Computed values

Formula, Space group, System, Theory, Remark, Result
bcc Fe, -, "Ag(Fe) center, 1 out of 32", DFT (LDA), doubtful, net spin moment of the cell 67.72 μB
MoWSe4, P-3m1, "Sb substituting for Se (site 2 of 4), 1 in 24", PBE+D3(BJ), doubtful, net spin moment of the cell 0.125 μB; largest spin moment on one atom 0.018 μB